Simulation summary

compound, case, method, remark, result
bare TiN(100), "reaction MoCl5 → MoCl4* + Cl* at a full inhibitor layer of 1,3-diisopropylimidazol-2-ylidene (bound by IiPr → C9H15N2* + ½ H2; 1.7 per nm²), less one molecule per cell,, 1.78 nm² cell", r2SCAN+rVV10, not checked against measurements; its electronic state is in doubt, "transition-state energy (relative to the separated reactants) -5.86 eV; activation barrier (from the adsorbed state) 0.86 eV; shift of the transition-state energy by the inhibitor (inhibited less uninhibited surface, each at its best site) -0.23 eV; reaction energy (from the separated reactants to the adsorbed products) -6.80 eV"
clean Ru(0001), "reaction HfCp(NMe2)3 → Hf(C5H5)(NMe2)2* + NMe2* (HfCp(NMe2)3 = (cyclopentadienyl)tris(dimethylamido)hafnium) at a full inhibitor layer of octylphosphonic acid (bound by OctPO3H2 → PC8H18O3* + ½ H2; 5.7 per nm²), 1.57 nm² supercell", r2SCAN+rVV10, "not checked against measurements; a surface atom is drawn up, over an unknown barrier; from a constrained structure, not a true saddle", "transition-state energy (relative to the separated reactants) 10.05 eV; activation barrier (from the adsorbed state) 10.55 eV; shift of the transition-state energy by the inhibitor (inhibited less uninhibited surface, each at its best site) 12.53 eV"
amorphous MoO3 with 4.1 OH per nm² (a model of molybdenum's native oxide), "reaction Ru(EtCp)2 → C14H17Ru* + H* (by C-H scission; Ru(EtCp)2 = bis(ethylcyclopentadienyl)ruthenium) at a full inhibitor layer of butylphosphonic acid (bound by BuPO3H2 + OH* → PC4H10O3* + H2O; 3.4 per nm²), 1.46 nm² cell", rev-vdW-DF2//r2SCAN+rVV10, "not checked against measurements; a structure isn't fully relaxed; from a constrained structure, not a true saddle; one patch of a glass that a learned potential made", "transition-state energy (relative to the separated reactants) 1.89 eV; activation barrier (from the adsorbed state) 2.60 eV; shift of the transition-state energy by the inhibitor (inhibited less uninhibited surface, each at its best site) 1.63 eV"
bare Cu(111), "reaction [C2H3O2]* + HfCpCl3 → Cl* + [C2H3O2]Hf(C5H5)Cl2* (HfCpCl3 = trichloro(cyclopentadienyl)hafnium) at a full inhibitor layer of acetic acid (bound by AcOH → C2H3O2* + ½ H2; 6.7 per nm²), 1.48 nm² cell", r2SCAN+rVV10, not checked against measurements, transition-state energy (relative to the separated reactants) 0.21 eV; activation barrier (from the adsorbed state) 0.65 eV; reaction energy (from the separated reactants to the adsorbed products) -1.06 eV
amorphous HfO2 with 6.7 OH per nm², "reaction O-[C3H9Si]* + Hf(OiPr)4 → O-Hf(OiPr)3* + [C3H9Si]OiPr (Hf(OiPr)4 = tetraisopropoxohafnium) at a full inhibitor layer of (dimethylamino)trimethylsilane (bound by SiMe3(NMe2) + H* → SiC3H9* + C2H7N; 2.5 per nm²), 1.19 nm² cell", rev-vdW-DF2//r2SCAN+rVV10, not checked against measurements; one patch of a glass that a learned potential made, transition-state energy (relative to the separated reactants) 0.40 eV; reaction energy (from the separated reactants to the adsorbed products) -0.53 eV; reaction energy (from the separated reactants to the separated products) -0.45 eV
clean W(110), "reaction Hf(NEtMe)4 → C12H31HfN4* + H* (by C-H scission; Hf(NEtMe)4 = tetrakis(ethylmethylamido)hafnium) at a full inhibitor layer of butanethiol (bound by BuSH → C4H9S* + ½ H2; 6.1 per nm²), less one molecule per cell,, 1.48 nm² supercell", optB88-vdW//r2SCAN+rVV10, not checked against measurements; a higher saddle may lie on the way; the reference layer relaxed to a lower form, "transition-state energy (relative to the separated reactants) 1.56 eV; activation barrier (from the adsorbed state) 2.53 eV; shift of the transition-state energy by the inhibitor (inhibited less uninhibited surface, each at its best site) 4.29 eV"
amorphous SiO2 surface with an OH density of 4.1 nm⁻², "reaction O-H* + Mo(MeCp)(CO)2(NO) → O-Mo(CO)2(NO)* + MeCpH (Mo(MeCp)(CO)2(NO) = dicarbonyl(methylcyclopentadienyl)(nitrosyl)molybdenum) at a full inhibitor layer of acetic acid (bound by AcOH + OH* → C2H3O2* + H2O; 3.4 per nm²), less one molecule per cell,, 1.45 nm² supercell", rev-vdW-DF2//r2SCAN+rVV10, not checked against measurements; a higher saddle may lie on the way; an unconfirmed saddle; one patch of a glass that a learned potential made; the slab has a lower form, "transition-state energy (relative to the separated reactants) 0.96 eV; activation barrier (from the adsorbed state) 1.59 eV; shift of the transition-state energy by the inhibitor (inhibited less uninhibited surface, each at its best site) 0.18 eV"
bare Mo(110), "reaction MoO2Cl2 → MoOCl2* + O* at a full inhibitor layer of pinacolborane (bound by HBpin → BC6H12O2* + ½ H2; 2.6 per nm²), 1.54 nm² cell", r2SCAN+rVV10, "not checked against measurements; from a constrained structure, not a true saddle; the top may be a constrained point on the way into the layer", "transition-state energy (relative to the separated reactants) 0.38 eV; shift of the transition-state energy by the inhibitor (inhibited less uninhibited surface, each at its best site) 5.54 eV"
amorphous Al2O3 surface with an OH density of 7.2 nm⁻², "reaction O-H* + MoCl5 → O-MoCl4* + HCl at a full inhibitor layer of trimethoxy(phenyl)silane (bound by SiPh(OMe)3 + H* → SiC8H11O2* + CH4O; 1.8 per nm²), less one molecule per cell,, 1.11 nm² supercell", rev-vdW-DF2//r2SCAN+rVV10, not checked against measurements; one patch of a glass that a learned potential made; the slab has a lower form, "transition-state energy (relative to the separated reactants) -0.80 eV; activation barrier (from the adsorbed state) 0.65 eV; shift of the transition-state energy by the inhibitor (inhibited less uninhibited surface, each at its best site) 0.21 eV; reaction energy (from the separated reactants to the adsorbed products) -1.60 eV; reaction energy (from the separated reactants to the separated products) -1.30 eV"
"amorphous WO3 with an OH density of 4.1 nm⁻², as a model of native W oxide", "reaction O-[C6H11]* + Ru(EtCp)2 → O-Ru(EtCp)* + [C6H11]EtCp (Ru(EtCp)2 = bis(ethylcyclopentadienyl)ruthenium) at a full inhibitor layer of 3-hexyne (bound by hexyne + H* → C6H11*; 2.7 per nm²), less one molecule per cell,, 1.46 nm² supercell", HSE06-D3(BJ)//r2SCAN+rVV10, "not checked against measurements; from a constrained structure, not a true saddle; one patch of a glass that a learned potential made", transition-state energy (relative to the separated reactants) 4.63 eV; activation barrier (from the adsorbed state) 5.65 eV
"wurtzite-structure (B4) CoO(0001) with 5.7 bridging OH per nm², standing in for the native oxide of cobalt", "reaction Ru(tmm)(CO)3 → C7H5O3Ru* + H* (by C-H scission, and then H2O leaves to the gas; Ru(tmm)(CO)3 = tricarbonyl(trimethylenemethane)ruthenium) at a full inhibitor layer of butanethiol (bound by BuSH + OH* → C4H9S* + H2O; 5.7 per nm²), less one molecule per cell,, 1.40 nm² supercell", rev-vdW-DF2//r2SCAN+rVV10, "not checked against measurements; from a constrained structure, not a true saddle; the highest top is that of the by-product's leaving; the true top may be higher; this method nearly closes the oxide's gap", "transition-state energy (relative to the separated reactants) 3.01 eV; activation barrier (from the adsorbed state) 3.42 eV; energy of an earlier top, at which the bonds change (relative to the separated reactants) 2.24 eV"
amorphous Ta2O5 at 4.7 OH per nm² with surface O-MoO2Br* formed via O-H* + MoO2Br2 → O-MoO2Br* + HBr, "reaction MoO2Br* + H2 → MoHO2* + HBr, 1.27 nm² supercell", rev-vdW-DF2//r2SCAN+rVV10, not checked against measurements; one patch of a glass that a learned potential made; the precursor's own reaction is doubtful; the slab has a lower form, transition-state energy (relative to the separated reactants) 1.45 eV; reaction energy (from the separated reactants to the adsorbed products) 1.17 eV; reaction energy (from the separated reactants to the separated products) 1.46 eV; desorption energy of the gaseous product 0.29 eV
"La2O3(0001) (hexagonal, hydroxylated, 10.0 OH/nm²)", "reaction HfCl4 → HfCl3* + Cl* at a full inhibitor layer of aniline (bound by aniline + OH* → C6H6N* + H2O; 3.3 per nm²), 1.20 nm² supercell", HSE06-D3(BJ)//r2SCAN+rVV10, "not checked against measurements; from a constrained structure, not a true saddle; other bonds change too; the slab has a lower form; the surface has many forms, and lower ones may exist; the top may be a constrained point on the way into the layer", "transition-state energy (relative to the separated reactants) -0.16 eV; shift of the transition-state energy by the inhibitor (inhibited less uninhibited surface, each at its best site) 3.40 eV"
clean Co(0001), "reaction C4H7O* + H2O → butanal + OH* at a full inhibitor layer of butanal (bound by butanal → C4H7O* + ½ H2; 6.1 per nm²), 1.47 nm² supercell", rev-vdW-DF2//r2SCAN+rVV10, r2SCAN+rVV10 missed its lab check on layers' densities and losses; a higher saddle may lie on the way, transition-state energy (relative to the separated reactants) 1.33 eV; largest barrier from a minimum on the path itself 0.75 eV
amorphous Si3N4 with 4.3 NH2 and 4.3 NH per nm², "reaction [C6H5O]* + Ru(EtCp)2 → EtCp* + [C6H5O]Ru(EtCp) (Ru(EtCp)2 = bis(ethylcyclopentadienyl)ruthenium) at a full inhibitor layer of phenol (bound by phenol → C6H5O* + H*; 1.7 per nm²), 1.16 nm² cell", rev-vdW-DF2//r2SCAN+rVV10, "not checked against measurements; from a constrained structure, not a true saddle; its edge-sharing tetrahedra may be unusually reactive; one patch of a glass that a learned potential made; the slab has a lower form", transition-state energy (relative to the separated reactants) 4.52 eV; activation barrier (from the adsorbed state) 5.48 eV
"bare cubic TaN(100), distorted", "reaction MoO2Cl2 → MoO2Cl* + Cl* at a full inhibitor layer of bis(dimethylamino)dimethylsilane (bound by SiMe2(NMe2)2 → SiC4H12N* + C2H6N*; 1.3 per nm²), 1.54 nm² supercell", optB88-vdW//r2SCAN+rVV10, "not checked against measurements; from a constrained structure, not a true saddle; its electronic state is in doubt; the ideal slab's distortion is peculiar to this cell", "transition-state energy (relative to the separated reactants) -5.26 eV; shift of the transition-state energy by the inhibitor (inhibited less uninhibited surface, each at its best site) -0.18 eV"